PBE+D3(BJ) run on In3GaSe4 (Cm), sheet, 2 layers finished: cleavage energy Ecl = 0.31 J m-2
PBE+D3(BJ) run on BiSb3Se3Te3 (Pm), 2D slab, layer count 1 finished: cleavage energy Ecl = 0.44 J m-2
rev-vdW-DF2 run on 2H-molybdenum ditelluride (P6_3/mmc), 2D slab, 2 ML finished: cleavage energy Ecl = 0.38 J m-2
LDA run on CdCl2 (R-3m), sheet, 2 layers finished: cleavage energy Ecl = 0.14 J m-2
PBE+D3(BJ) run on SnCuO2 (P4mm), 2D slab, layer count 1 (remark: doubtful) finished: cleavage energy Ecl = 0.39 J m-2
rev-vdW-DF2 run on Mg3ICl5 (P31m), 2D slab, layer count 1 finished: cleavage energy Ecl = 0.16 J m-2
rev-vdW-DF2 run on r-BN (R3m), sheet, 4 layers finished: cleavage energy Ecl = 0.39 J m-2
rev-vdW-DF2 run on ordered NiCl1.5Br0.5 (C2/m), 2D slab, 2 ML finished: cleavage energy Ecl = 0.23 J m-2
LDA run on ordered InTe0.5Se0.5 (P6_3mc), 2D slab, 2 ML finished: cleavage energy Ecl = 0.16 J m-2
PET-OMat-S+D3(BJ) (machine-learned potential) run on Zn2PBr (R3m), 2D slab, 2 ML finished: cleavage energy Ecl = 0.31 J m-2
PBE+D3(BJ) run on BiSbSeTe2 (R3m), 2D slab, layer count 1 finished: cleavage energy Ecl = 0.46 J m-2
revPBE+D3(BJ) run on bismuth telluroiodide (P3m1), 2D slab, 3 ML finished: cleavage energy Ecl = 0.49 J m-2